Simulation summary

C3GeSi3Sn [P3m1, no. 156], under 2 GPa / rev-vdW-DF2 / N(E) within ~0.4 eV of EF 0.155 states/eV per atom